Simulation summary

CoAl (Pm-3m), under uniaxial tension along [221], all other stress components relaxed; r2SCAN (remark: run without spin, though a magnetic state lies lower at the highest stress); true tensile stress at 1% strain 3.60 GPa; true tensile stress at 2.5% strain 8.57 GPa; true tensile stress at 5% strain 15.7 GPa; true tensile stress at 7.5% strain 21.4 GPa; true tensile stress at 10% strain 25.8 GPa; true tensile stress at 12.5% strain 29.1 GPa
Ta (Im-3m), calcium diffusion via vacancies, replacing tantalum, with a tantalum-site vacancy as its partner; r2SCAN (remark: not checked against measurements); migration energy for three-dimensional diffusion 0.99 eV; highest transition-state energy among the impurity hops, referenced to the ground-state impurity–vacancy complex 0.13 eV
O vacancy close to the SiO2/Si0.25Ge0.75(001) interface, with unstrained Si0.25Ge0.75, 5.4 Å deep in the a-SiO2 layer measured from interface 1, bonded to 2 Si; r2SCAN (remark: one site in one model; shallow levels aren't counted); charge state stable throughout the band gap of Si0.25Ge0.75 0.00 e
Sn(NMe2)4 adsorbed on fluorinated rutile TiO2(110), with 5.2 terminal F and 5.2 bridging F per nm², intact molecule, surface coverage 0.87 nm^-2; r2SCAN+rVV10 (remark: the gap nearly closes, so it's sensitive to the cell and method; the surface is metastable, as it has a lower form); slab deformation energy 2.65 eV; E_def(adsorbate) 2.31 eV; interaction energy (E_int) of the distorted fragments, adsorbate and surface -6.64 eV; nonlocal dispersion component of E_ads -0.88 eV
reconstructed, initially unterminated m-HfO2(001) with 2 F substituting for each O (2.8 per nm²), recoil ejection of HfF3 from the surface, single trajectory, E_recoil = 30.52 eV, HfF3 with its bridging ligands kicked collectively along the outward normal, 4 Hf–O + 3 F–Hf bonds to the surface, Hf depth 1.60 Å below the top atom, cell area 1.06 nm², 0 K; r2SCAN molecular dynamics; magnetization integrated over the atomic spheres of the HfF3 at 10.26 fs 0.00 μB; magnetization integrated over the atomic spheres of the HfF3 at 21.46 fs 0.00 μB; magnetization integrated over the atomic spheres of the HfF3 at 33.05 fs 0.00 μB; magnetization integrated over the atomic spheres of the HfF3 at 47.65 fs 0.00 μB; magnetization integrated over the atomic spheres of the HfF3 at 61.62 fs 0.00 μB; magnetization integrated over the atomic spheres of the HfF3 at 76.5 fs 0.00 μB
perovskite SrTiO3 with 4 Ba for Sr in 8 formula units, one quasi-random cell, (110) film at -2% biaxial strain, space group Ama2, pseudocubic axes a ≤ b; r2SCAN+rVV10 (remark: not checked against measurements; for one orientation of the dopants; the cell is polar, so this may be a frozen ferroelectric's response; omits the quantum motion that keeps real SrTiO3 non-polar; includes local shifts around the defects); formal-charge ionic polarization 16.5 μC cm⁻²
ZrSe2 monolayer on a polar CuBiP2Se6 monolayer, √3×√3/1×1 supercell, twist angle 30°, polar layer strained to match, its polarization pointing toward ZrSe2, which is on its Cu side; r2SCAN+rVV10 (remark: not checked against measurements); valence band offset (VBO) of ZrSe2 measured upward from the polar layer's valence band edge -0.209 eV; ZrSe2 VB edge position relative to E_vac below the polar layer -6.200 eV; energy of the ZrSe2 conduction band minimum minus that of the polar layer -1.013 eV; conduction band edge Ec of ZrSe2 with respect to the vacuum level beneath the polar layer -5.352 eV
indium gallium oxide (amorphous, 1 In per 5 Ga), O atom (bonded to 1 In and 2 Ga at 1.84 to 2.24 Å), defect-free, melt-quenched sample 8; LAK on r2SCAN geometries (remark: such values missed their lab check; a learned potential made the glass); ¹⁷O quadrupole coupling C_Q (eQV_zz/h) 5.15 MHz
GeH(SiH3)2-H + H2SO5 reaction (aqueous Ge-H oxidation, cluster model of SiGe), extra explicit H2O: 3, etchant: 1 M and preassociated, oxidation: single-step; ωB97M-V/SMD//B3LYP-D4 (remark: this method missed its lab check; probably too high, as this functional overestimates saddles with a long O-O bond); electronic energy of the transition state relative to the separated reactants (Ge-O forms, H-O forms, Ge-H breaks, O-O breaks and H transfer) 82.9 kJ/mol
transfer of one hydrogen atom from CH3OH* to the surface, leaving CH3O*, on Ir(211) initially covered with 1.6 EtCp groups/nm², in-plane cell area 1.82 nm²; optB88-vdW//rev-vdW-DF2 (remark: not checked against measurements); ΔE_rxn (species adsorbed separately) -0.80 eV
gallium zinc oxide (amorphous, 1 Ga per 2 Zn), O atom (neighbours Zn at 1.95 Å (which has 4 O), Zn at 1.98 Å (3 O), Ga at 2.00 Å (4 O), Zn at 2.10 Å (4 O); 2.28 Å from the defect) at an O vacancy (charge 0; the missing O was bonded to 2 Ga and 2 Zn; nearest metals Ga at 1.5 Å, Zn at 1.5 Å, Ga at 1.9 Å, Zn at 2.9 Å and Ga at 3.5 Å); r2SCAN (remark: such values missed their lab check; a learned potential made the glass); ¹⁷O quadrupole coupling C_Q (eQV_zz/h) -3.98 MHz; EFG asymmetry parameter η 0.21
α-cristobalite SiO2(101) with 4.9 single silanols per nm², band of the Si-O stretch of OH bonded to Hf and Si (one mode per cell) at the reacting site after the step O-HfBr3* + H2O → O-HfBr2(OH)* + HBr (earlier: HfBr4 binds at O-H and loses Br as HBr), 1.6 nm² cell; PBEsol (remark: not checked against measurements; the product may have lower forms; rough, from few k-points); per-cell infrared absorption intensity summed over x and y in the surface plane 290 km/mol
solid W(C12H21N2)2(NtBu)O (C12H21N2 has SMILES Cc1c(C(C)(C)C)n[n-]c1C(C)(C)C), molecular crystal, SG P-1, 4 f.u./primitive cell, hypothetical packing modeled on the Mo analog; r2SCAN+rVV10//rev-vdW-DF2 (remark: the same calculation in rev-vdW-DF2 missed its lab check on differences between like compounds); static energy of sublimation ΔE_sub, phonons and molecular vibrations excluded 170.5 kJ/mol; sublimation enthalpy at 298 K, estimated as the static lattice energy magnitude minus 2RT 165.6 kJ/mol
amorphous In-Zn oxide (In:Zn = 1:1), In atom (bonded to 6 O; 2.59 Å from the defect) at interstitial H (charge +1; as a hydroxyl; nearest metals In at 2.6 Å, In at 2.6 Å, In at 2.8 Å, Zn at 2.9 Å and Zn at 3.1 Å); r2SCAN (remark: such values missed their lab check, which had only other elements; a learned potential made the glass); ¹¹⁵In nuclear quadrupole coupling constant (C_Q) 132 MHz; EFG asymmetry parameter η 0.84
SiC (P63mc), nitrogen on the silicon sublattice at the Si core of a vacancy-type Frank partial, 4H polytype, b = 1/4[0001], line direction ⟨11-20⟩, fault plane (0001), lowest-energy core found, one defect every 12.3 Å along the line; HSE06 on r2SCAN geometries (remark: the same calculation in r2SCAN missed its lab check in Si; the core shifts or is rebuilt, so it depends on the defects' spacing); segregation energy to the dislocation with EF at VBM + 0.59 eV, sign chosen so that positive means attraction 5.55 eV; segregation energy to the dislocation with EF at VBM + 2.27 eV, sign chosen so that positive means attraction 5.62 eV
formation of [Ge(H3SiO4)2(OH)3]⁻ from [Ge(H3SiO4)2(OH)2] and H2O in aqueous solution with release of H⁺, ligand, in any protonation state: silicate; ωB97M-V/C-PCM//B3LYP-D4 with no outer waters and a literature proton hydration energy (remark: the same calculation in ωB97M-V/SMD missed its lab check); acidity constant pK_a at 25 °C 5.5
amorphous oxide with a metal composition of In:Ga:Zn = 2:3:1, O atom (bonded to 1 In and 2 Ga; to 2 In and 2 Ga without the defect; 2.33 Å from the defect) at an O vacancy holding one H (charge -1; as H on metal; the missing O was bonded to 2 In and 2 Ga; nearest metals Ga at 1.8 Å, In at 2.4 Å, Ga at 2.5 Å, In at 3.1 Å and In at 3.3 Å); r2SCAN (remark: such values missed their lab check; a learned potential made the glass; it may ionize in a larger cell; metals trap two of the electrons, and in HSE06 such forms are almost never as stable as charge +1); ¹⁷O quadrupole coupling C_Q (eQV_zz/h) 4.84 MHz; EFG asymmetry parameter η 0.35
amorphous In-Ga-Zn oxide (In:Ga:Zn = 3:1:2), Ga atom (neighbours O at 1.87, 1.92, 1.96 and 2.02 Å; H at 1.73 Å; nearest metal In at 3.03 Å; 1.73 Å from the defect) at interstitial H (charge -1; as H on metal; nearest metals Ga at 1.7 Å, In at 1.9 Å, In at 2.3 Å, Zn at 3.2 Å and Ga at 3.5 Å); r2SCAN ΔSCF (remark: not checked against measurements; a learned potential made the glass; usually not the lowest form at this charge; without the cell's charged background, about 0.2 eV higher per unit of positive charge); Ga 2p XPS binding energy shift vs. the mean over Ga atoms in the defect-free film 0.11 eV
AlN(0001), with three F for every four top Al atoms, surface Al atom (bonded to 3 N; 1.9 Å below the adsorbate-free surface's top heavy atom) beside intact adsorbed ZnEt2, coverage 1.00 per nm²; r2SCAN ΔSCF on r2SCAN+rVV10 geometries (remark: its lab check passed, but had no case like this; the slab has an unscreened polarization field; at best metastable, as a reacted form is lower; a bond of the surface opens); screening component of the substrate-referenced aluminum 2p3/2 binding-energy shift 0.12 eV
diamond-cubic Ge (Fd-3m), Hg on Ge's site, at the measured lattice, charge 0, spin 1, about C3v symmetry, nucleus: Ge with 4 Ge at 2.44 to 2.45 Å, 6.24 Å from the atom with the most spin, mean of 3 alike; r2SCAN on HSE06 geometries (remark: the ground state is unsure; probably depends on the cell's size; sensitive to the k-mesh; the isotropic part lacks core polarization); isotropic component of the germanium-73 hyperfine tensor -1.79 MHz; ⁷³Ge dipolar hyperfine constant T (A∥ = a_iso + 2T) -0.68 MHz
TaSi2 (P6222), In on Ta's site; r2SCAN (remark: not checked against measurements); defect formation energy of dissolved In, chemical potentials fixed by bulk In and bulk Ta 5.10 eV
aqueous conversion of [Hf(C2H4NO2)(OH)2(H2O)3]⁺ (pentagonal bipyramidal, singlet, ligand bound by 1 amine N and 1 carboxyl O) to [Hf(C2H5NO2)(OH)3(H2O)]⁺ (octahedral, singlet, ligand bound by 2 carboxyl O, protonated at amine N), balanced by liquid water; ligand, in any protonation state: glycinate; ωB97M-V/SMD//B3LYP-D4 with no outer waters (remark: not checked against measurements); Gibbs energy change under standard-state conditions at 25 °C 5.8 kJ/mol
ordered Hf0.5Zr0.5O2 (Cmmm), platinum at an interstitial site; HSE06 (remark: a further charge may be stable; a lower state may be missing; this method missed its lab check); most positive stable charge state 4 e
bare Rh(111) surface, band of the W-Cl stretch of Cl bonded to Rh and W (mixed with the Rh-Cl stretch of Cl bonded to Rh and W; one mode per cell) at the reacting site after the step WCl5 → WCl4* + Cl*, in-plane cell area of 1.0 nm²; rev-vdW-DF2 (remark: not checked against measurements; the product may have lower forms); infrared intensity per cell for polarization perpendicular to the surface 0.7 km/mol
indium gallium oxide (amorphous, 2 In per 1 Ga), O atom (bonded to 3 In and 1 Ga; 2.53 Å from the defect) at interstitial H (charge +1; as a hydroxyl; nearest metals In at 2.3 Å, In at 2.6 Å, In at 2.7 Å, In at 2.7 Å and Ga at 3.0 Å); r2SCAN (remark: such values missed their lab check; a learned potential made the glass); ¹⁷O quadrupole coupling C_Q (eQV_zz/h) -2.14 MHz; EFG asymmetry parameter η 0.88
CdTe (F-43m), fully relaxed (111)[-1-12] shear deformation; r2SCAN; stiffness of the softest long-wavelength acoustic mode at a shear strain of 21% 1.6 GPa; stiffness of the softest long-wavelength acoustic mode at a shear strain of 24.5% 0.5 GPa
bare TiN(100) surface, F atom (bonded to Ti of the surface) of reacted hexafluoroacetylacetone (enol) (split into C5H2F5O2 (on Ti) and F (on Ti)), coverage 0.86 × 10¹⁴ cm⁻²; r2SCAN ΔSCF on r2SCAN+rVV10 geometries (remark: not checked against measurements; other products may be lower); core-level F 1s binding-energy shift (relative to F bonded to C in gaseous Hhfac, a mean over 3 such atoms, after adding the adsorbate-free surface's work function) -7.90 eV; initial-state part of the F 1s shift (relative to F bonded to C in gaseous Hhfac, a mean over 3 such atoms, after adding the adsorbate-free surface's work function) -4.37 eV; final-state (screening) part of the F 1s shift (relative to F bonded to C in gaseous Hhfac, a mean over 3 such atoms, after adding the adsorbate-free surface's work function) -3.53 eV
CuAu-I ordered In0.5Ga0.5As, substitutional platinum on the gallium site, In and Ga in alternate (001) planes (the real alloy is mostly random), charge -1, atom: As with 1 Ga at 2.43 Å, 1 Pt at 2.43 Å and 2 In at 2.64 Å, 2.4 Å from the defect; r2SCAN ΔSCF (remark: such values missed their lab check; one k-point can split like atoms by about 0.3 eV); As 3d core-electron binding energy shift (ΔCEBE) relative to the pristine lattice -0.28 eV; initial-state As 3d binding-energy shift with respect to the pristine crystal -0.11 eV; final-state term of the As 3d CLS (referenced to the defect-free bulk) -0.17 eV
beta-Si3N4 (P63/m), rhodium at an interstitial site, charge -3, atom: N with 4 Si at 1.79 to 1.93 Å, 2.8 Å from the defect; r2SCAN (remark: metastable, as the same atoms form a lower defect); ground-state Bader charge of N -2.28 e; Δq_Bader(N) relative to the pristine bulk 0.03 e
Sr-doped polar orthorhombic ZrO2 (Pca2₁) with Sr on 6.25% of cation sites and charge-compensating vacancies on 3.12% of O sites, (001) film, 0% biaxial strain, one Zr30Sr2O62 SQS; r2SCAN+rVV10; mean Sr bond length 2.455 angstrom
SiH3CH3 adsorbed on Si-terminated MnP-type RhSi(011) (axes b < a < c) precovered with 8.8 Cl per nm², in-plane cell area 1.58 nm²; rev-vdW-DF2 (remark: a pose with a barely broken bond is lower; an adsorbed state may be short-lived); net Bader charge of the adsorbate 0.01 e; Δφ on adsorption 0.02 eV; highest harmonic wavenumber of the adsorbate 3025 cm^-1
diffusion of the interstitial C along the coincidence interface of NiAl(110) with O-terminated α-quartz SiO2(0001), 15:8 coincidence cell, rotation angle 30°, SiO2 strained by 2.9% and 0.8%; PBEsol (remark: the same calculation in r2SCAN missed its lab check; an idealized interface; some host atoms leave their sites in the lowest form); energy change on moving the defect from bulk NiAl to the boundary (negative if energetically favourable) -2.10 eV